BLYP run on La4AgAuCu2Se8 [P2] finished: CBM effective mass = 0.43 m0
revPBE run on monoclinic Mg4Zn3O7 [C2/m, no. 12] finished: CBM effective mass = 0.29 m0